First-principles data

amorphous indium gallium zinc oxide with an atomic ratio of In:Ga:Zn = 1:1:4, O atom (bonded to 1 In, 1 Ga and 2 Zn at 1.85 to 2.11 Å), melt-quench model no. 1, without defects | LAK on r2SCAN geometries (remark: such values missed their lab check; a learned potential made the glass) | quadrupole coupling C_Q of ¹⁷O 2.16 MHz